| crystal | case | functional | highest zone-centre vibration of the computed cell [cm⁻¹] |
|---|---|---|---|
| BiSb3O4Br4 | two-dimensional (2D) nanosheet | PET-OMat-S (machine-learned potential) | 500.9 |